{"compound": "Ba2CaSnS4", "space_group": "P2/m", "system": "(10-1) surface, ending in S over BaSn, from the bulk band edges", "method": "r²SCAN+rVV10", "ionization potential [eV]": 4.0}
{"compound": "C12H12Cl4Cu2N6(001) slab", "space_group": "C2/c, No. 15", "system": "H termination above CH, H (out of CuH), C (out of C2H), C, Cl, N, C (out of CCl), CH (out of C2H), Cu (out of CuH), C and NH2Cl, from the bulk band edges", "method": "HSE06", "ionization potential [eV]": 5.9}
{"compound": "CdGa4As4S(01-120) slab", "space_group": "R3m, No. 160", "system": "CdGa4As4 termination above S, from the bulk band edges", "method": "r²SCAN", "ionization potential [eV]": 5.2}
{"compound": "DyP5(10-1) slab", "space_group": "P21/m, No. 11", "system": "2 P termination above DyP2, from the bulk band edges", "method": "HSE06", "remark": "4f levels left out", "ionization potential [eV]": 6.1}
{"compound": "NbVO5(101) slab", "space_group": "Pnma, No. 62", "system": "a half layer of O termination above Nb, from the bulk band edges", "method": "HSE06", "ionization potential [eV]": 9.6}
{"compound": "chalcopyrite AgAlTe2(110) slab", "system": "Te termination above AgAl, from the bulk band edges", "method": "r²SCAN+rVV10", "ionization potential [eV]": 5.4}
{"compound": "CaIr2P2(10-11) slab", "space_group": "P3221, No. 154", "system": "Ir termination above P, from the bulk band edges", "method": "r²SCAN", "ionization potential [eV]": 4.6}
{"compound": "Sr3MnSi2O8(0001) slab", "space_group": "P-3m1, No. 164", "system": "O termination above a half layer of Sr and Si, from the bulk band edges", "method": "r²SCAN+U", "ionization potential [eV]": 5.3}